At the DFT (LDA) level, orthorhombic Cd<sub>3</sub>Be<sub>2</sub>S<sub>5</sub> in Imm2, No. 44 shows a m<sub>e</sub>* of 0.19 m₀.